Q: What does r2SCAN+rVV10 give for the reaction In(NMe2)2* + F* + HNMe2(g) → In(NMe2)3* + HF(g) at a top In atom (originally bonded to 6 F) on InF3(01-12) (1.17 nm² cell) (remark: not checked against measurements; a state may be metastable)?
A: The ΔE_rxn for the ligand-uptake step is 0.98 eV.

Q: What does HSE06-D3(BJ)//r2SCAN+rVV10 give for the reaction Al* + F* + Hacac(g) → Al(acac)* + HF(g) at a top Al atom (originally bonded to 3 F and 3 O) on α-Al₂O₃(0001) slab with a fluorinated surface holding 10.2 F per nm² (on a reconstructed surface, cell area 1.37 nm²) (remark: not checked against measurements; the starting site has a lower form; the surface has many rebuilt forms, and lower ones may exist)?
A: The ΔE_rxn for the ligand-uptake step is -1.71 eV.

Task: estimate the RPBE//r2SCAN+rVV10 result for the reaction Sn* + F* + HCl(g) → SnCl* + HF(g) at a top Sn atom (originally bonded to 6 F) on SnF₄(001) (1.65 nm^2 surface supercell) (remark: not checked against measurements).
Answer: ΔE_rxn for the ligand-uptake step -0.20 eV

Q: What does r2SCAN+rVV10 give for the reaction Ni(PMe3)* + PMe3(g) → Ni(PMe3)2* at the added Ni atom (originally bonded to 4 Cl) on NiCl₂(101̄4) with a single NiCl₂ unit added (1.44 nm^2 surface supercell) (remark: not checked against measurements; another spin state is close in energy)?
A: The ΔE_rxn for the ligand-uptake step is -1.39 eV.

Q: What does HSE06-D3(BJ)//r2SCAN+rVV10 give for the reaction Sc(OCH3)2* + F* + Si(CH3)3(OCH3)(g) → Sc(OCH3)3* + SiF(CH3)3(g) at a top Sc atom (originally bonded to 5 F) on ScF3(100) at its fivefold site (1.62 nm² cell) (remark: not checked against measurements; a state may be metastable)?
A: The ΔE_rxn for the ligand-uptake step is 0.41 eV.

Task: estimate the r2SCAN+rVV10 result for the reaction Ga* + CH3SH(g) → Ga(SCH3)* + H* (on O) at a top Ga atom (originally bonded to 3 O) on clean β-Ga₂O₃(010) surface (1.37 nm^2 surface supercell) (remark: not checked against measurements; the surface is metastable, as it has a lower form).
Answer: ΔE_rxn for the ligand-uptake step -3.32 eV

Q: What does HSE06-D3(BJ)//r2SCAN+rVV10 give for the reaction Zn* + CF3COOH(g) → Zn(CF3COO)* + H* (on O) at a top Zn atom (originally bonded to 3 O) on bare wurtzite ZnO(10-10) (1.34 nm² cell) (remark: not checked against measurements)?
A: The ΔE_rxn for the ligand-uptake step is -2.48 eV.

Task: estimate the RPBE//r2SCAN+rVV10 result for the reaction Hf(py)* + pyridine(g) → Hf(py)2* (py = pyridine) at a top Hf atom (originally bonded to 6 F) on amorphous-phase HfF₄ (1.39 nm^2 surface supercell) (remark: not checked against measurements; a state may be metastable; one site of one small amorphous model).
Answer: ΔE_rxn for the ligand-uptake step 0.22 eV

Q: What does HSE06-D3(BJ)//r2SCAN+rVV10 give for the reaction Zr* + NH3(g) → Zr(NH3)* at the added Zr atom (originally bonded to 6 F) on β-ZrF₄(100) bearing one additional ZrF₄ unit (1.54 nm^2 surface supercell) (remark: not checked against measurements)?
A: The ΔE_rxn for the ligand-uptake step is -1.53 eV.

Q: What does rev-vdW-DF2//r2SCAN+rVV10 give for the reaction Zn* + PMe3(g) → Zn(PMe3)* at a top Zn atom (originally bonded to 5 F) on ZnF₂(110) (1.65 nm^2 surface supercell) (remark: not checked against measurements)?
A: The ΔE_rxn for the ligand-uptake step is -1.77 eV.

Task: estimate the r2SCAN+rVV10 result for the reaction Mg* + THF(g) → Mg(THF)* at a top Mg atom (originally bonded to 5 Cl) on MgCl₂(101̄4) (1.56 nm^2 surface supercell) (remark: not checked against measurements).
Answer: ΔE_rxn for the ligand-uptake step -1.18 eV

Q: What does RPBE//r2SCAN+rVV10 give for the reaction AlBr* + F* + HBr(g) → AlBr2* + HF(g) at the added Al atom (originally bonded to 5 F) on α-AlF₃(011̄2) decorated with a single added AlF₃ unit (1.92 nm^2 surface supercell) (remark: not checked against measurements; a state may be metastable)?
A: The ΔE_rxn for the ligand-uptake step is 0.57 eV.

Task: estimate the HSE06-D3(BJ)//r2SCAN+rVV10 result for the reaction Hf* + PEt3(g) → Hf(PEt3)* at a top Hf atom (originally bonded to 4 O and 3 Cl) on chlorinated monoclinic HfO2(-111), with 9.2 Cl per nm² (1.31 nm² cell) (remark: not checked against measurements; a state may be metastable; includes the strain of a crowded layer; may include a rearrangement of the surface).
Answer: ΔE_rxn for the ligand-uptake step -1.57 eV

Q: What does RPBE//r2SCAN+rVV10 give for the reaction Co* + H(Me2amd)(g) → Co(Me2amd)* + 0.5 H2(g) (Me2amd = N,N'-dimethylacetamidinate) at the added Co atom (originally bonded to 3 Co) on (0001) surface of cobalt with one adatom (1.31 nm^2 surface supercell) (remark: not checked against measurements; a state may be metastable)?
A: The ΔE_rxn for the ligand-uptake step is -0.08 eV.

Q: What does r2SCAN+rVV10 give for the reaction GaCl* + F* + HCl(g) → GaCl2* + HF(g) at the added Ga atom (originally bonded to 6 F) on GaF₃(011̄2) with a single GaF₃ unit added (2.01 nm^2 surface supercell) (remark: not checked against measurements)?
A: The ΔE_rxn for the ligand-uptake step is -0.14 eV.

Task: estimate the r2SCAN+rVV10 result for the reaction Ti(hfac)* + Hhfac(g) → Ti(hfac)2* + H* (on O) at a top Ti atom (originally bonded to 5 O) on adsorbate-free anatase TiO₂(101) (1.55 nm^2 surface supercell) (remark: not checked against measurements; a state may be metastable; crowded by its periodic images).
Answer: ΔE_rxn for the ligand-uptake step -0.45 eV